Simulation summary

compound & space group & system & functional & γ$_{surf}$ [J/m²] \\
\hline
CuGa$_4$Ni$_2$Y & R-3m, #166 & (11-20)-oriented surface, 4.1 Å thick film & DFT (PBEsol) & 1.4 \\